First-principles data

Crystal & Space group & System & Functional & Result \\
\hline
As2B3Sb(010) & Imm2 & 20.9-Å-thick slab & r²SCAN & VBM depth below vacuum 4.82 eV \\
HfTa4C5 & C2/m & (100) surface, 4.6 Å film & GGA-PBEsol & specific surface energy 4.15 J m⁻² \\